## CoNdC2 (Amm2)
DFT (r2SCAN) results
density: 7.26 g/cm³
energy above competing phases: 19 meV/atom
states at Fermi level: 0.34 per eV per atom

## TaAgO3 (R-3c)
r2SCAN+rVV10 results
density: 9.32 g/cm³
energy above competing phases: -7 meV/atom
cohesive energy: 6.28 eV/atom
expt.: TaAgO3 (perovskite type): density = 9.244 g/cm³ (X-ray cell volume)

## Sn3Ca (Pm-3m)
r2SCAN+rVV10 results
density: 6.29 g/cm³
energy above competing phases: 17 meV/atom
cohesive energy: 3.56 eV/atom
states at Fermi level: 0.24 per eV per atom
expt.: density = 6.01 g/cm³ (273 K)

## Co2Pr2I (P63/mmc)
DFT (r2SCAN) results
density: 6.81 g/cm³
energy above competing phases: -74 meV/atom
states at Fermi level: 0.52 per eV per atom

## RhThAs (P63/mmc)
DFT (r2SCAN) results
density: 10.87 g/cm³
energy above competing phases: -58 meV/atom
cohesive energy: 6.05 eV/atom
states at Fermi level: 0.18 per eV per atom

## delafossite AgScO2 (R-3m)
r2SCAN+rVV10 results
density: 5.63 g/cm³
cohesive energy: 5.80 eV/atom

## WIr2 (Pnma)
DFT (LDA) results
density: 22.08 g/cm³
states at Fermi level: 0.29 per eV per atom

## Rh2BeSi (Fm-3m)
DFT (r2SCAN) results
density: 8.75 g/cm³
energy above competing phases: 6 meV/atom
cohesive energy: 5.69 eV/atom
states at Fermi level: 0.23 per eV per atom

## beta-ZrBaF6
DFT (r2SCAN) results
density: 4.74 g/cm³
energy above competing phases: 9 meV/atom
cohesive energy: 5.79 eV/atom

## SrHCl (P4/nmm)
DFT (r2SCAN) results
density: 3.51 g/cm³
energy above competing phases: -49 meV/atom
cohesive energy: 3.63 eV/atom
expt.: density = 3.52 g/cm³ (PbFCl type)

## SnMgI4 (P-3m1)
r2SCAN+rVV10 results
density: 4.83 g/cm³
cohesive energy: 2.71 eV/atom

## NiY2Br (Pnma)
r2SCAN+rVV10 results
density: 5.18 g/cm³
energy above competing phases: 56 meV/atom
cohesive energy: 4.65 eV/atom
states at Fermi level: 0.70 per eV per atom

## Rh2YGe2 (I4/mmm)
DFT (r2SCAN) results
density: 8.39 g/cm³
energy above competing phases: -41 meV/atom
cohesive energy: 5.50 eV/atom
states at Fermi level: 0.48 per eV per atom

## CuHoSi (P63/mmc)
DFT (r2SCAN) results
density: 7.80 g/cm³
energy above competing phases: -63 meV/atom
states at Fermi level: 0.36 per eV per atom

## PaRaF7 (P21/m)
DFT (r2SCAN) results
density: 6.66 g/cm³
energy above competing phases: -126 meV/atom
cohesive energy: 5.69 eV/atom

## ThCeN2BrCl (P4mm)
DFT (r2SCAN) results
density: 7.09 g/cm³
cohesive energy: 5.88 eV/atom

## Rh2CdS4 (Fd-3m)
r2SCAN+rVV10 results
density: 5.65 g/cm³
energy above competing phases: 4 meV/atom
cohesive energy: 4.29 eV/atom

## PaPbF7 (P21/m)
DFT (r2SCAN) results
density: 7.01 g/cm³
energy above competing phases: -65 meV/atom
cohesive energy: 5.28 eV/atom

## GaNiY (Pnma)
DFT (r2SCAN) results
density: 6.75 g/cm³
energy above competing phases: -27 meV/atom
cohesive energy: 4.53 eV/atom
states at Fermi level: 0.60 per eV per atom

## Tl3PS4 (I-43m)
rev-vdW-DF2 results
density: 5.86 g/cm³
energy above competing phases: 51 meV/atom
expt.: Tl3PS4 (K3PS4 type, Pnma): density = 6.04 g/cm³ (X-ray density, X-ray diffraction)

## PuRhBi (F-43m)
DFT (r2SCAN) results
density: 12.38 g/cm³
energy above competing phases: 9 meV/atom
cohesive energy: 4.28 eV/atom
states at Fermi level: 1.04 per eV per atom

## PdLaGe (Imm2)
DFT (r2SCAN) results
density: 8.05 g/cm³
energy above competing phases: 7 meV/atom
cohesive energy: 4.98 eV/atom
states at Fermi level: 0.37 per eV per atom

## NdTe2Se (Cmcm)
optB86b-vdW results
density: 6.87 g/cm³
energy above competing phases: -25 meV/atom
states at Fermi level: 0.18 per eV per atom

## Pt8Si3 (I4/mcm)
DFT (r2SCAN) results
density: 16.76 g/cm³
cohesive energy: 5.96 eV/atom
states at Fermi level: 0.067 per eV per atom